With r²SCAN, we obtain for an ordered alloy with In on 1 of 6 Ga sites in GaN (P63mc) (wurtzite structure, neutral Ga5InN6 cell of symmetry P31m) (remark: good to about 1 Å³) a solute-induced change in volume ΔV per atom of indium, referenced to the pure matrix of 7.4 Å^3.